First-principles data

According to DFT (r2SCAN), an iodine atom occupying a tellurium lattice site (I(Te)) (site 1 of 2) in Al2TeSe in P3m1 (1 of 8 replaced) has a calculated max. energy gap near E_F of 0.406 eV and a calculated HOMO-LUMO gap of 0.234 eV.
At the hybrid DFT (HSE06) level, Ti2WVO8 in Cm shows a calculated bandgap of 0.00 eV.
At the DFT (PBEsol) level, a phosphorus atom occupying an oxygen lattice site (P(O)) in sinoite (disilicon dinitride oxide) (doped with 16.7% phosphorus) shows a net spin magnetisation per cell of 1 Bohr magnetons and a largest on-site spin moment of 0.340 Bohr magnetons.
At the DFT (PBE) level, the AgAl(11-20) surface in P-6m2 (8.9 Å thick layer) shows a N(E) within ~0.2 eV of E_F of 0.370 states/eV per atom.
According to DFT (LDA), the (11-20) surface of PbSiC2 in P3m1 (5.1 Å film) has an E_surf of 1.07 J/m^2.
According to DFT (LDA), the FePt2Ni(110) surface in P4/mmm (5.8 Å thick layer) (remark: doubtful: it includes the strain energy of another functional's geometry) has an E_surf of 2.89 J/m^2.
According to DFT (PBE), an oxygen atom occupying a nitrogen lattice site (O(N)) (next to 3 Ta and 3 W) in Ta3WN4 in P-6m2 (doped with 6.25% oxygen) has a N(E) within ~0.4 eV of E_F of 0.263 states/eV per atom.
At the MEAM (force field) level, the (111) surface of L12 Fe3Pd in Pm-3m (6.5 Å film) shows an E_surf of 1.98 J/m^2.
According to DFT (PBEsol), the fluorite europous fluoride(111) surface (6.6 Å thick layer) (remark: doubtful: the gap is so narrow that the bands may be crossed or inverted) has a calculated bandgap of 0.03 eV.
As measured, NiS (α) has a formation enthalpy of -82 kJ/mol, or -0.425 eV/atom. According to DFT (PBE), NiS in Fm-3m has an E_form of -0.28 eV per atom.
At the DFT (r2SCAN) level, a copper atom occupying a zinc lattice site (Cu(Zn)) (site 1 of 5) in MgZn5O6 in Cm (1 of 15 replaced) shows a unit-cell edge length a of 11.84 Å, a unit cell dimension b of 3.261 Å, a unit cell dimension c of 7.565 Å, an average of the 4 shortest interatomic distances from the doping site of 1.976 Å and a relative change in volume per atom of -0.162 %.
According to DFT (PBEsol), In2BN3 in Cmc21 has a B–neighbour distance averaged over the 4 closest atoms of 1.611 Å.
According to DFT (PBEsol), Hf4Co7Ge6 in Im-3m has a N(E) within ~0.4 eV of E_F of 0.452 states/eV per atom.
At the SevenNet-l3i5 (machine-learned potential) level, a neutral oxygen interstitial (O(i)) in diamond cubic elemental silicon (32-atom supercell, elemental reference states) shows a defect formation enthalpy ΔH_f of -1.87 eV.
At the DFT (PBEsol) level, CuAu3Ag2Sn2 in Pn-3m shows an average volume per atom of 17.9 A^3/atom.
At the DFT (PBEsol) level, the (001) surface of BaCuO2 in Cmcm (4.0 Å film) shows an E_surf of 0.67 J/m^2.
According to HSE06@PBE, the SnGeO4(010) surface in Cmmm (9.8 Å thick layer) has a calculated smallest direct gap of 2.528 eV.
At the MACE-MPA-0 (machine-learned potential) level, the CrNbC2(11-20) surface in P-6m2 (7.3 Å thick layer) shows an E_surf of 2.10 J/m^2.
At the DFT (PBEsol) level, an ultrathin sheet of InGaS2 (remark: doubtful) shows an electron affinity χ of 4.46 eV.
According to DFT (LDA), a (100)-oriented film of CoFe (thickness ~8 Å, Pt replacing the outermost Fe atoms) has a work function φ of 5.06 eV.
According to HSEsol, Sb4SSe2Te3 in Cm (remark: doubtful: the step to a band edge, which was taken from another method's bands, may not hold here) has a calculated smallest direct gap of 0.305 eV.
According to vdW-DF-cx, an ultrathin sheet of Mo4ReS10 in Cm (1 ML) has a work function φ of 4.31 eV.
According to optB88-vdW, the (0001) surface of A-type Y2O3 in P-3m1 (11.6 Å film) has an E_vac − E_VBM of 6.45 eV.
According to DFT (r2SCAN), the (110) surface of LaTh3Zn2 in Fmm2 (9.7 Å film) has a mean nearest-neighbor separation of 2.976 Å, a slab thickness d between the centres of the outermost atoms of 8.409 Å and a shortest interatomic distance d_min of 2.680 Å.
At the DFT (PBE) level, PtNiSi2 in Pmc21 (remark: doubtful: it includes the strain energy of another functional's geometry) shows an E_form of -0.54 eV per atom.
According to DFT (r2SCAN), the MgSiSb2(010) surface in Pna21 (13.5 Å thick layer) has a calculated smallest direct gap of 1.205 eV.
According to PBEsol+D3, a (10-10) film of ZnTe (about 7 Å thick) has an E_vac − E_VBM of 5.24 eV.
At the DFT (r2SCAN) level, a bismuth atom occupying a tellurium lattice site (Bi(Te)) (10-fold site) in K5Te3 in P-1 (1 of 12 replaced) (remark: doubtful: it includes the strain energy of another functional's geometry) shows a ΔE_sub of 2.27 eV.
According to DFT (PBE), InGaBAs3 in P3m1 has a unit-cell edge length a of 3.950 Å and a unit cell dimension c of 9.868 Å.
According to PET-OMAD-S (machine-learned potential), the In3NAs2(100) surface in Imm2 (8.0 Å thick layer) has an E_surf of 0.55 J/m^2.
At the DFT (PBE) level, a neutral vacant aluminum site (Vac(Al)) in Nb6AlSb in Pm-3 (32-atom supercell) shows a N(E) within ~0.4 eV of E_F of 1.140 states/eV per atom.
At the DFT (LDA) level, a (100)-oriented surface of trisodium orthovanadate (Na3VO4) in I-42m (5.0 Å thick layer) (remark: doubtful: it includes the strain energy of another functional's geometry) shows an E_surf of 0.81 J/m^2.